Computed values

Calculations on Zr5Al3N(11-22) (P63/mcm) with r2SCAN yield a surface energy of 1.78 J/m2.

With isotropic Eliashberg theory in PBEsol, we obtain for rhodium monoarsenide (Pnma) an isotropic Eliashberg Tc of 0.3 K. As measured, it has a superconducting temperature of 0.58 K (B31).

With HSE06, we obtain for Cu2HgSnSeS3 (Cm) a calculated band gap of 0.55 eV.

Calculations on Ni15RhGe4 (P4/mmm) with r2SCAN yield a compression modulus of 213 GPa.

Calculations on CaAuIn (Pnma) with r2SCAN yield a magnetization M of 0.00 μ_B/atom.

Calculations on MgInGaO4 (P4122) with DD-r2SCANH with spin-orbit coupling yield a calculated band gap of 5.14 eV.

With r2SCAN+rVV10, with independent particles, we obtain for BaIn2Bi (Cmcm) a 193 nm k value of the film of 1.97 and a refractive index n of the film at 193 nm of 0.67.

With r2SCANh, we obtain for Al2Te4O11 (P21/c) a V/N of 14.2 A^3/atom.

Calculations on MnFe4Ga(001) (P-1) with r2SCAN yield a surface energy of 1.97 J/m2.

With optB86b-vdW, we obtain for ZnGaPS (R3m) a V/N of 20.2 A^3/atom.

Calculations on Fe6CoSi (R-3m) with r2SCAN yield a modulus of elasticity in shear of 91 GPa and a modulus of elasticity in tension of 233 GPa.

Calculations on Ba3Zn2Sb4(10-1) (C2/m) with r2SCAN+rVV10 yield a surface energy of 0.57 J/m2.

Calculations on the (111) surface of BaGaF5 (P212121) with r2SCAN yield a surface energy of 0.45 J/m2.

Calculations on MnNiSi (Pnma) with r2SCAN, for the best-conducting or the mean polarisation (remark: above a zero of ε1 at 0.51 eV that is too damped to count) yield an energy of the first plasmon for the polarisation of highest conductivity or averaged over polarisations of 19.83 eV.

Calculations on Cu2Al2Te3S (C2) with HSE06 yield a calculated direct band gap of 2.05 eV and a calculated Eg^SOC of 1.92 eV.

With r2SCAN+rVV10, we obtain for MgSn2As2(011) (Cmc21) (remark: may be polar) a surface energy of 0.57 J/m2.

Calculations on Tb3Co2Zn3 (Cmcm) with r2SCAN yield a modulus of elasticity in shear of 26 GPa and a modulus of elasticity in tension of 69 GPa.

With the Boltzmann equation for a metal (r2SCAN, scaled by Ziman's formula, with PBEsol's spin-orbit correction), we obtain for Sc3HfN4 (Pm-3m) a Ziman resistivity ρe-ph at T = 77 K (r²SCAN plus SOC correction, if any) of 0.61 μΩ cm.

Calculations on CaNi5Si2 (Immm) with r2SCAN yield a D_calc of 6.13 g/cm³, an energy relative to competing phases of 35 meV/atom, a cohesion energy of 4.79 eV per atom and a DOS(EF) of 0.51 per eV per atom.

Calculations on Sc2Ni3 (I4/mmm) with r2SCAN yield a majority-minus-minority spin polarisation of the current of 0.00 %, a ħω_p (minimum over directions) of 3.76 eV, a maximum plasma frequency over all directions of 4.16 eV, a resistivity–mean free path product of 13.1 10⁻¹⁶ Ω m², a ρλ along the best axis of 11.2 10⁻¹⁶ Ω m² and a ρ0λ along the worst transport axis of 14.3 10⁻¹⁶ Ω m².

Calculations on pyrite-type magnesium ditelluride with DD-r2SCANH with spin-orbit coupling yield a smallest vertical gap relative to the band gap Eg, both from DD-r2SCANH of 0.00 eV.

With r2SCAN+rVV10, we obtain for AgSn2Se3 (Immm) a V/N of 24.0 A^3/atom.

Calculations on CaMn2Ge2 (I4/mmm) with PBEsol yield a formation energy from the elements of -0.33 eV per atom.

Calculations on PdSbAs (P213) with r2SCAN+rVV10 yield a compression modulus of 113 GPa.

With r2SCAN, we obtain for Pt7CdSi2 (I4/mmm) a D_calc of 16.21 g/cm³, an energy relative to competing phases of -21 meV/atom, a cohesion energy of 5.61 eV per atom and a DOS(EF) of 0.37 per eV per atom.

With r2SCAN+U, we obtain for HfGeVO6 (P2/c) a compression modulus of 230 GPa.

With r2SCAN+rVV10, we obtain for Ba2SiTe4(010) (P21/m) a surface energy of 0.36 J/m2.

Calculations on Gd3As2Te (C2/m) with r2SCAN yield a D_calc of 7.69 g/cm³, an energy relative to competing phases of 12 meV/atom, a cohesion energy of 5.08 eV per atom and a DOS(EF) of 0.31 per eV per atom.

With strained cells' stresses (r2SCAN), we obtain for CaPdP2O7 (Imma) a longitudinal elastic stiffness given to AMSET of 133 GPa.

With Eliashberg theory (on r2SCAN's linear response, with PBEsol's spin-orbit correction), we obtain for ThScSn (P63/mmc) a r2SCAN electronic specific heat coefficient γ, including any spin-orbit correction of 11.34 mJ/(mol K²), an anisotropic Eliashberg Tc (r2SCAN, with any spin-orbit correction) of 1.2 K, an electron-phonon coupling constant λ of 0.52, a superconducting critical temperature Tc (isotropic Migdal–Eliashberg, r2SCAN, with any spin–orbit coupling correction) of 1.0 K, a clean-limit λL (r2SCAN, SOC-corrected where applicable) of 68 nm and an intrinsic coherence length ξ0 (r²SCAN, SOC-corrected where applicable) of 315 nm.

Calculations on Ca11Cd4In9 (Cmmm) with r2SCAN yield a D_calc of 4.81 g/cm³, an energy relative to competing phases of 43 meV/atom, a cohesion energy of 2.53 eV per atom and a DOS(EF) of 0.43 per eV per atom.

Calculations on La4Co (I41/amd) with r2SCAN yield a minimum over directions of the phonon-limited resistivity ρ at 300 K (r2SCAN, with SOC correction if any) of 165.99 μΩ cm.